{"compound": "TiCl₄ on clean Ir(111)", "system": "coverage 0.98 per nm², intact", "method": "vdW-DF2", "remark": "the same calculation in r2SCAN+rVV10 missed its lab check", "adsorption energy (negative if bound) [eV]": -0.96}
{"compound": "one Pb atom on suspended single-layer 1H-TaS₂ with two vertically aligned S vacancies, one per face", "method": "r2SCAN+rVV10 on rev-vdW-DF2 geometries", "remark": "this method missed its lab check; noisy, as this method makes the sheet falsely magnetic; a lower state that displaces an atom of the sheet isn't counted", "binding energy (at its deepest site, against the free atom, positive if bound) [eV]": 3.89, "energy relative to an adatom on the pristine sheet (at its deepest site) [eV]": -0.48}
{"compound": "dimolybdenum nitride (Mo₂N)", "space_group": "I4₁/amd, #141", "system": "manganese substitutional on nitrogen", "method": "PBEsol on r2SCAN geometries", "remark": "not checked against measurements; the host's order may not be its lowest; the perfect host can distort, which makes this less sure", "solution energy (against bulk Mn and N2) [eV]": 4.70}
{"compound": "indium gallium zinc oxide (InGaZnO₄)", "space_group": "P2/m, #10", "system": "silicon substitutional on gallium neighboring a zinc antisite on the gallium site, Ga and Zn ordered in rows, charge +1, spin 1/2, about C1 symmetry, nucleus: O with 1 Zn at 1.97 Å and 3 In at 2.16 to 2.18 Å, 2.88 Å from the atom with the most spin", "method": "hybrid DFT (HSE06)", "net p spin on the atom (in its PAW sphere) [electrons]": 0.035}
{"compound": "an isolated pair of neutral H and Ba atoms", "system": "lowest electronic state found, relative to the separate atoms", "method": "scalar-relativistic CCSD(T)", "remark": "not checked against measurements", "interaction energy (0.9 Å apart) [eV]": 24.39, "interaction energy (1 Å apart) [eV]": 15.91, "interaction energy (1.1 Å apart) [eV]": 10.38, "interaction energy (1.2 Å apart) [eV]": 6.657, "interaction energy (1.3 Å apart) [eV]": 4.078, "interaction energy (1.4 Å apart) [eV]": 2.240}
{"compound": "rutile TiO₂ supercell (8 formula units) containing 1 interstitial H plus 1 Nd substituting for Ti", "system": "lowest arrangement found, stress-free, space group P1, the ideal rutile cell's axes a ≤ b", "method": "DFT (PBEsol)", "remark": "the same calculation in PBEsol on the r2SCAN+rVV10 structure missed its lab check; the rutile cell is partly reconstructed", "optical permittivity along a": 5.74, "optical permittivity along b": 5.70, "optical permittivity along c": 6.55}
{"compound": "gas-phase dissociative ionization e⁻ + SiCl(NMe2) → Si(NMe2)⁺ + Cl + 2 e⁻", "method": "CCSD(T)//ωB97X-D3(BJ)", "remark": "not checked against measurements", "thermochemical threshold energy at 0 K [eV]": 10.87}
{"compound": "OH adsorbed on amorphous Al2O3 with 7.2 OH per nm²", "system": "coverage 0.90 per nm², intact", "method": "r2SCAN+rVV10", "remark": "not checked against measurements; one small patch, and a learned potential made the glass; the surface is metastable, as it has a lower form; at best metastable, as a reacted form is lower in r2SCAN+rVV10", "adsorption energy (negative if bound) [eV]": -1.10}
{"compound": "reaction Rh(C2H4)2(acac)(g) + 19/2 O3(g) → Rh(s) + 2 C2H4(g) + 3 CO2(g) + 2 CO(g) + 19/2 O2(g) + 7/2 H2O(g)", "system": "acac: acetylacetonate", "method": "RPBE//rev-vdW-DF2", "remark": "this method missed its lab check, putting depositions too far uphill", "electronic reaction energy [eV]": -31.42, "reaction free energy with each gas at 1 bar (200 °C) [eV]": -38.30, "reaction free energy with each gas at 1 bar (300 °C) [eV]": -39.71, "reaction free energy with each gas at 1 bar (400 °C) [eV]": -41.09}
{"compound": "wurtzite AlN alloyed with In and Lu at 8.33% and 8.33% of the cation sites, respectively", "system": "stress-free, one quasi-random Al40In4Lu4N48 cell", "method": "DFT (PBEsol)", "remark": "not checked against measurements", "lattice constant a [Å]": 3.195, "lattice constant c [Å]": 5.085}
{"compound": "Si0.5Ge0.5(100)-(2×1), with one H on each dimer atom", "system": "C atom (in C2H6Al; bonded to 3 H and Al; one of 2 alike) of reacted AlMe3 (split into C2H6Al (on Ge) and CH3 (on Si)), coverage 0.82 per nm²", "method": "PBEsol ΔSCF on r2SCAN+rVV10 geometries", "remark": "its lab check passed, but had no case like this; one random arrangement of the alloy; other products may be lower", "core-level C 1s binding energy (from the vacuum level of the adsorbate-free surface, calibrated to one measured line) [eV]": 288.17}
{"compound": "amorphous SiO₂ with an areal fluorine density of 4.1 atoms/nm²", "system": "etch step (*O)2SiF2 + HF(g) → (*O)SiF3 + *OH (HF breaking the Si-O back bond), at the Si that starts bonded to F at 1.56, F at 1.58, O at 1.60 and O at 1.61 Å, whose 1.61 Å bond breaks, 1.45 nm² cell", "method": "transition-state theory on HSE06-D3(BJ)//r2SCAN+rVV10", "remark": "r2SCAN+rVV10 missed its lab check on barriers; one patch of a glass that a learned potential made; one site of one small amorphous model; the surface is metastable, as it has a lower form", "log10 of the rate of crossing the barrier in s⁻¹ (from the gas at 1 Torr, per free site, 25 °C)": -11.6, "log10 of the rate of crossing the barrier in s⁻¹ (from the gas at 1 Torr, per free site, 250 °C)": -5.6, "log10 of the rate of crossing the barrier in s⁻¹ (from the gas at 1 Torr, per free site, 600 °C)": -2.4, "log10 of the rate constant of crossing the barrier in s⁻¹ (from the adsorbed state, 25 °C)": -4.7, "log10 of the rate constant of crossing the barrier in s⁻¹ (from the adsorbed state, 250 °C)": 2.3}